First-principles data

GGA-PBEsol predicts that Zn3CdSe8 (R-3) has a density of 6.149 g/cm³, a mean distance to the nearest neighbour of 2.470 Å, a lattice constant a of 8.938 Å, a lattice constant c of 11.01 Å, a mean distance from Cd to its 6 nearest neighbours of 2.777 Å and a mean distance from Zn to its 6 nearest neighbours of 2.627 Å.
r²SCAN gives Ga<sub>4</sub>InAsP<sub>4</sub> (C2) a density of 4.524 g/cm³, a mean distance to the nearest neighbour of 2.397 Å and a mean distance from In to its 4 nearest neighbours of 2.521 Å.
GGA-PBEsol gives ordered BaSe<sub>1.5</sub>S<sub>0.5</sub> (P1) a density of 4.844 g/cm³, a mean distance to the nearest neighbour of 2.636 Å, a lattice constant a of 4.827 Å, a lattice constant b of 5.298 Å, a lattice constant c of 8.495 Å and a mean distance from S to its nearest neighbour of 2.281 Å.
r²SCAN gives W2TiHf2N5 (Imm2) a density of 13.15 g/cm³, a mean distance to the nearest neighbour of 2.162 Å, a lattice constant a of 3.093 Å, a lattice constant b of 4.333 Å, a lattice constant c of 15.88 Å and a mean distance from W to its 6 nearest neighbours of 2.190 Å.
r²SCAN gives Mg<sub>4</sub>Nb<sub>4</sub>FeRu<sub>3</sub>Ni<sub>4</sub> (P-43m) a density of 7.689 g/cm³, a mean distance to the nearest neighbour of 2.632 Å, a lattice constant a of 6.123 Å, a mean distance from Ru to its 8 nearest neighbours of 2.661 Å and a mean distance from Fe to its 8 nearest neighbours of 2.621 Å.
GGA-PBEsol gives FePd2SeS (Ima2) a density of 8.668 g/cm³, a mean distance to the nearest neighbour of 2.284 Å, a lattice constant a of 4.966 Å, a lattice constant b of 10.17 Å, a lattice constant c of 5.762 Å and a mean distance from Se to its 7 nearest neighbours of 2.563 Å.
GGA-PBEsol predicts that Mo2CoRh5 (Amm2) has a density of 11.85 g/cm³, a mean distance to the nearest neighbour of 2.627 Å, a lattice constant a of 4.276 Å, a lattice constant b of 5.381 Å, a lattice constant c of 9.323 Å and a mean distance from Co to its 12 nearest neighbours of 2.656 Å.
HSE gives RbTe (P-62m) a density of 3.647 g/cm³, a mean distance to the nearest neighbour of 3.258 Å, a lattice constant a of 10.05 Å, a lattice constant c of 6.657 Å and a mean distance from Te to its nearest neighbour of 2.790 Å.
GGA-PBEsol gives Ba<sub>4</sub>Cu<sub>8</sub>TeSe<sub>7</sub> (Pm) a density of 6.769 g/cm³, a mean distance to the nearest neighbour of 2.589 Å, a lattice constant a of 9.467 Å, a lattice constant b of 4.183 Å, a lattice constant c of 10.77 Å and a β of the conventional cell of 90.20 °.
GGA-PBEsol predicts that Mn<sub>3</sub>Fe<sub>3</sub>Sn<sub>2</sub> (Pm) has a density of 8.988 g/cm³, a mean distance to the nearest neighbour of 2.485 Å, a lattice constant a of 5.366 Å, a lattice constant b of 4.208 Å, a lattice constant c of 5.367 Å and a β of the conventional cell of 119.7 °.
GGA-PBEsol gives Al5AsTeSe3 (Imm2) a density of 4.723 g/cm³, a mean distance to the nearest neighbour of 2.642 Å, a lattice constant a of 3.825 Å, a lattice constant b of 5.431 Å, a lattice constant c of 19.45 Å and a mean distance from Se to its 6 nearest neighbours of 2.727 Å.
GGA-PBEsol predicts that MnNiZn4Cd2 (P4/mmm) has a density of 8.592 g/cm³, a mean distance to the nearest neighbour of 2.705 Å, a lattice constant a of 5.490 Å, a lattice constant c of 3.847 Å, a mean distance from Zn to its 12 nearest neighbours of 2.737 Å and a mean distance from Cd to its 12 nearest neighbours of 2.737 Å.
r²SCAN predicts that Mo<sub>2</sub>CoNi<sub>3</sub>Si<sub>6</sub> (Pm) has a density of 6.071 g/cm³, a mean distance to the nearest neighbour of 2.321 Å, a lattice constant a of 6.541 Å, a lattice constant b of 3.777 Å, a lattice constant c of 6.942 Å and a β of the conventional cell of 108.3 °.
GGA-PBEsol gives Hg<sub>2</sub>Zn<sub>4</sub>S<sub>2</sub>Te<sub>3</sub>Se (Cm) a density of 6.310 g/cm³, a mean distance to the nearest neighbour of 2.473 Å, a lattice constant a of 21.89 Å, a lattice constant b of 4.184 Å, a lattice constant c of 7.236 Å and a β of the conventional cell of 109.3 °.
r²SCAN gives V<sub>16</sub>ON (Cmmm) a density of 6.296 g/cm³, a mean distance to the nearest neighbour of 2.197 Å, a lattice constant a of 12.22 Å, a lattice constant b of 12.34 Å, a lattice constant c of 2.956 Å and a mean distance from O to its 6 nearest neighbours of 2.025 Å.
r²SCAN gives MoRu<sub>3</sub>Al<sub>2</sub> (Cmmm) a density of 9.087 g/cm³, a mean distance to the nearest neighbour of 2.593 Å, a lattice constant a of 4.277 Å, a lattice constant b of 12.82 Å, a lattice constant c of 6.041 Å and a mean distance from Mo to its 8 nearest neighbours of 2.621 Å.
GGA-PBEsol predicts that CuAg<sub>5</sub>Sn<sub>2</sub>Sb<sub>2</sub> (Pm) has a density of 8.941 g/cm³, a mean distance to the nearest neighbour of 2.771 Å, a lattice constant a of 5.716 Å, a lattice constant b of 4.233 Å, a lattice constant c of 8.483 Å and a β of the conventional cell of 101.3 °.
r2SCAN+rVV10 gives Cr<sub>2</sub>Ga<sub>2</sub>Se<sub>5</sub>S (Cm) a density of 5.101 g/cm³, a mean distance to the nearest neighbour of 2.379 Å, a lattice constant a of 19.18 Å, a lattice constant b of 3.745 Å, a lattice constant c of 6.078 Å and a β of the conventional cell of 90.82 °.
r²SCAN predicts that Hf<sub>2</sub>FeCoNi<sub>5</sub> (P-1) has a density of 11.14 g/cm³, a mean distance to the nearest neighbour of 2.446 Å, a lattice constant a of 4.641 Å, a lattice constant b of 4.669 Å, a lattice constant c of 6.271 Å and a mean distance from Co to its 8 nearest neighbours of 2.411 Å.
r²SCAN gives CdHg3Sn2Si2P8 (C2) a density of 5.571 g/cm³, a mean distance to the nearest neighbour of 2.345 Å, a lattice constant a of 8.170 Å, a lattice constant b of 11.20 Å, a lattice constant c of 8.180 Å and a β of the conventional cell of 90.00 °.
GGA-PBEsol predicts that Pt<sub>2</sub>Co<sub>5</sub>Cu (Cmmm) has a density of 13.12 g/cm³, a mean distance to the nearest neighbour of 2.519 Å, a lattice constant a of 5.093 Å, a lattice constant b of 7.298 Å, a lattice constant c of 5.096 Å and a mean distance from Cu to its 12 nearest neighbours of 2.567 Å.
r²SCAN gives CaMgY<sub>2</sub>O<sub>8</sub> (Cm) a density of 3.998 g/cm³, a mean distance to the nearest neighbour of 1.886 Å, a lattice constant a of 13.65 Å, a lattice constant b of 3.672 Å, a lattice constant c of 6.569 Å and a β of the conventional cell of 110.9 °.
r²SCAN gives SnSiO4 (F-43m) a density of 2.620 g/cm³, a mean distance to the nearest neighbour of 1.658 Å, a mean distance from Si to its 4 nearest neighbours of 1.609 Å and a mean distance from Sn to its 4 nearest neighbours of 1.905 Å.
HSE gives Rb<sub>2</sub>CaZn<sub>2</sub>Se<sub>2</sub>S<sub>2</sub> (Cm) a density of 3.835 g/cm³, a mean distance to the nearest neighbour of 2.669 Å, a lattice constant a of 15.75 Å, a lattice constant b of 4.098 Å, a lattice constant c of 8.019 Å and a β of the conventional cell of 109.4 °.
HSE gives Sr<sub>3</sub>SnGe<sub>2</sub>F<sub>18</sub> (R32) a density of 3.739 g/cm³, a mean distance to the nearest neighbour of 1.927 Å, a lattice constant a of 9.387 Å, a lattice constant c of 15.17 Å, a mean distance from Sn to its 6 nearest neighbours of 1.971 Å and a mean distance from Ge to its 6 nearest neighbours of 1.806 Å.
r²SCAN gives BaSrAu6Ga4 (P6/mmm) a density of 11.03 g/cm³ and a mean distance to the nearest neighbour of 2.800 Å.
r2SCAN+D3(BJ) predicts that AlGa<sub>3</sub>S<sub>4</sub>I<sub>4</sub> (Cm) has a density of 4.086 g/cm³, a mean distance to the nearest neighbour of 2.356 Å, a lattice constant a of 10.29 Å, a lattice constant b of 7.635 Å, a lattice constant c of 9.022 Å and a β of the conventional cell of 90.20 °.
HSE06+D3 gives AsP<sub>3</sub>Se<sub>6</sub> (Cm) a density of 4.619 g/cm³, a mean distance to the nearest neighbour of 2.317 Å, a lattice constant a of 13.04 Å, a lattice constant b of 3.572 Å, a lattice constant c of 10.61 Å and a β of the conventional cell of 110.9 °.
r²SCAN gives ordered Sn<sub>0.25</sub>Ge<sub>0.75</sub>C (Cm) a density of 4.497 g/cm³, a mean distance to the nearest neighbour of 1.684 Å, a lattice constant a of 8.359 Å, a lattice constant b of 6.713 Å, a lattice constant c of 5.488 Å and a β of the conventional cell of 112.7 °.
r²SCAN gives U<sub>2</sub>MoWN<sub>8</sub> (I4/mmm) a density of 11.00 g/cm³, a mean distance to the nearest neighbour of 2.170 Å, a lattice constant a of 5.089 Å, a lattice constant c of 10.12 Å, a mean distance from W to its 8 nearest neighbours of 2.155 Å and a mean distance from Mo to its 8 nearest neighbours of 2.174 Å.
HSE predicts that Rb<sub>3</sub>NbS<sub>2</sub>Te<sub>2</sub> (Fmm2) has a density of 3.491 g/cm³, a mean distance to the nearest neighbour of 2.768 Å, a lattice constant a of 11.28 Å, a lattice constant b of 12.68 Å, a lattice constant c of 8.889 Å and a mean distance from S to its nearest neighbour of 2.233 Å.
r²SCAN predicts that Ba<sub>2</sub>SrFe<sub>3</sub>O<sub>9</sub> (P-3m1) has a density of 6.267 g/cm³, a mean distance to the nearest neighbour of 2.110 Å, a lattice constant a of 5.524 Å, a lattice constant c of 6.757 Å, a mean distance from Ba to its 12 nearest neighbours of 2.770 Å and a mean distance from Sr to its 12 nearest neighbours of 2.742 Å.